Task: estimate the r²SCAN+U+rVV10 result for thallium niobate (R-3).
Answer: magnetic moment 0.00 μB per atom

Task: estimate the r2SCAN meta-GGA result for Nd2Si2O7 (P21/c) (remark: 4f moments left out).
Answer: magnetic moment 0.00 μB per atom

Q: What does r2SCAN meta-GGA give for hexagonal Sb₂Te (P-3m1)?
A: The magnetic moment is 0.00 μB per atom.

Task: estimate the r²SCAN+rVV10 result for the zinc tin arsenide ZnSn₂As₃ (Imm2).
Answer: magnetic moment 0.00 μB per atom